Calculated properties

Q: What does optB88-vdW give for ordered Si₄Sn₁.₅Ge₁.₅C (C2, monoclinic) (remark: doubtful: it includes the strain energy of another functional's geometry)?
A: The formation energy is 0.32 eV per atom.

Q: What does DFT-r2SCAN give for Sr₂Ca₂S₃O (Imm2, orthorhombic)?
A: The electron effective mass is 0.45 electron masses.

Task: estimate the HSE12s result for the Sc₅ZrIn₄ (110) surface (P4/mmm, tetragonal) (9.3 Å film) (remark: doubtful: it includes the strain energy of another functional's geometry).
Answer: surface energy 1.08 J/m²

Q: What does DFT-PBEsol give for Zr₅C₂N₃ (I4/mmm, tetragonal)?
A: The volume is 12.2 Å³ per atom.

Q: What does MACE-MPA-0 (machine-learned potential) give for Co3PtCu8Al2 (Pm)?
A: The volume is 12.5 Å³ per atom.

Task: estimate the DFT-HSE06 result for Tl₆Cd₂BiSb (Pm, monoclinic).
Answer: density of states within about 0.4 eV of the Fermi level 0.431 states/eV per atom and highest zone-centre vibration of the computed cell 82.28 cm⁻¹

Task: estimate the WC result for a Bi-on-Sn substitution in BeCu₂SnSe₄ (I4̄, tetragonal) (1 in 4) (remark: doubtful: it includes the strain energy of another functional's geometry).
Answer: substitution energy 0.97 eV

Task: estimate the PBEsol+DMFT result for La2Ni2Zn (C2/m).
Answer: largest lasting moment of a d shell in the paramagnet 0.048 μB, largest instantaneous moment of a d shell 1.000 μB and mass enhancement of the quasiparticles 1.136

Q: What does DFT-r2SCAN give for TaMo₅Pt₁₀ (Immm, orthorhombic)?
A: The density of states within about 0.4 eV of the Fermi level is 1.009 states/eV per atom and the energy of mixing from Mo3Pt5 and Ta3Pt5 in the Cmmm structure is 27.76 meV/atom.

Task: estimate the DFT-r2SCAN result for an Al-on-Fe substitution in iron sesquioxide (R3̄c, rhombohedral) (1 in 16) (remark: doubtful).
Answer: density of states within about 0.4 eV of the Fermi level 0.257 states/eV per atom, spin polarisation near the Fermi level -90.26 %, net spin moment of the cell 47 μB and largest spin moment on one atom 3.949 μB

Task: estimate the DFT-HSE06 result for a neutral missing H atom in sodium hydrogen fluoride (Pnnm, orthorhombic) (32-atom cell, from the pure elements) (remark: doubtful: it includes the strain energy of another functional's geometry).
Answer: formation energy 3.96 eV

Q: What does MACE-MPA-0 (machine-learned potential) give for ordered Mo₀.₅W₂.₅Ir₂Ni (Cm, monoclinic)?
A: The shear modulus (Hill average) is 89.93 GPa, the Young's modulus (Hill average) is 246.0 GPa, the highest zone-centre vibration of the computed cell is 170.8 cm⁻¹, the energy of mixing from Mo3Ir2Ni and W3Ir2Ni in the P-6m2 structure is -1.369 meV/atom, the Poisson's ratio (Hill average) is 0.368 and the longitudinal speed of sound in a polycrystal is 4.869 km/s.

Task: estimate the DFT-r2SCAN result for the Ca₂BiS (112̄0) surface (R3̄m, rhombohedral) (8.0 Å film).
Answer: work function 3.35 eV

Task: estimate the DFT-PBEsol result for the VMoRu (100) surface (P4/nmm, tetragonal) (12.1 Å film).
Answer: surface energy 3.17 J/m²

Q: What does r2SCAN+rVV10 give for L12 PtNi₃?
A: The density of states within about 0.4 eV of the Fermi level is 1.132 states/eV per atom, the spin polarisation near the Fermi level is -71.63 % and the largest spin moment on one atom is 0.874 μB.

Q: What does DFT-PBEsol give for P substituting for S in BiGaO2S (P4mm) (1 in 6)?
A: The calculated widest gap near the Fermi level is 0.760 eV and the calculated gap between filled and empty levels is 0.000 eV.

Task: estimate the DFT-PBEsol result for the antifluorite potassium hexabromoiridate (111) surface (17.6 Å film).
Answer: work function 5.81 eV

Task: estimate the DFT-HSE06 result for InBiS₂ (R3̄m, rhombohedral).
Answer: density of states within about 0.4 eV of the Fermi level 0.128 states/eV per atom

Q: What does DFT-PBEsol give for the ScPd₆Sn₂ (101̄0) surface (P6̄2m, hexagonal) (19.4 Å film)?
A: The work function is 4.74 eV.

Task: estimate the DFT-PBEsol result for CoPt₅Ni₄ (P4/mmm, tetragonal).
Answer: density of states within about 0.4 eV of the Fermi level 1.401 states/eV per atom, spin polarisation near the Fermi level -36.89 %, shear modulus (Hill average) 109.6 GPa, Young's modulus (Hill average) 287.0 GPa, elastic constant C11 434.9 GPa and elastic constant C12 144.5 GPa

Task: estimate the DFT-HSE06 result for the Ti₆In₂N (101̄0) surface (P3̄m1, trigonal) (20.4 Å film).
Answer: density of states within about 0.2 eV of the Fermi level 0.783 states/eV per atom

Task: estimate the r2SCAN+SOC result for a neutral missing Al atom (next to 5 Cu and 3 Ru) in RuCu₈Al₃ (P3m1, trigonal) (48-atom cell, from the pure elements) (remark: doubtful: it includes the strain energy of another functional's geometry).
Answer: formation energy 2.21 eV

Q: What does DFT-HSE06 give for the ScHf₂NiCu₂Al₃ (010) surface (Amm2, orthorhombic) (5.6 Å film)?
A: The calculated band gap is 0.00 eV.

Q: What does DFT-r2SCAN give for the Cu₂HgGeS₃Te (010) surface (Cm, monoclinic) (7.9 Å film)?
A: The surface energy is 0.36 J/m².

Task: estimate the MACE-MPA-0 (machine-learned potential) result for Na₂Li₂NpO₅ (Cm, monoclinic).
Answer: shear modulus (Hill average) 33.58 GPa, Young's modulus (Hill average) 84.91 GPa, highest zone-centre vibration of the computed cell 654.3 cm⁻¹, energy of mixing from Na4NpO5 and Li4NpO5 in the I4/m structure 23.08 meV/atom, Poisson's ratio (Hill average) 0.264 and longitudinal speed of sound in a polycrystal 4.522 km/s

Q: What does DFT (LDA) give for an Ir-on-Co substitution in Zr₅CoSb₃ (P6₃/mcm, hexagonal) (1 in 4)?
A: The density of states within about 0.4 eV of the Fermi level is 0.717 states/eV per atom.

Task: estimate the N12 result for a neutral S vacancy (next to 1 Mo and 2 V) in a sheet of MoVS4 (36-atom cell, from the pure elements) (remark: doubtful: it includes the strain energy of another functional's geometry).
Answer: formation energy 1.57 eV

Q: What does DFT-HSE06 give for the Ti₂CAs (112̄0) surface (R3̄m, rhombohedral) (6.3 Å film)?
A: The work function is 4.11 eV.

Q: What does DFT-r2SCAN give for Ga₂Al₅GeSb₈ (P1, triclinic) (close pair)?
A: The interaction energy of the pair (negative for attraction) is -0.041 eV.

Task: estimate the WC result for the (11-20) surface of TiCrC (R3m) (5.9 Å film).
Answer: density of states within about 0.2 eV of the Fermi level 0.831 states/eV per atom

Q: What does DFT-r2SCAN give for the Ca₄Ag₂Ga (101̄1) surface (R3̄m, rhombohedral) (4.4 Å film)?
A: The work function is 2.46 eV.

Task: estimate the PET-OMat-S (machine-learned potential) result for a S-on-C substitution in Fe₂CoGaC (P2/m, monoclinic) (1 in 6).
Answer: substitution energy 1.07 eV